Q: What does LDA give for ScGe2SbTe5 (space group P3m1)?
A: The calculated direct band gap is 0.453 eV.